With r2SCAN+U, we obtain for rhombohedral VMg4O5 (R-3m) a computed band gap of 2.45 eV.